DFT results

Pb₃ZrTiSnO₉ [Cm]
functional: PBE0
remark: doubtful: it includes the strain energy of another functional's geometry
energy of mixing from Pb3Ti2SnO9 and Pb3Zr2SnO9 in the Cm structure: 1.859 meV/atom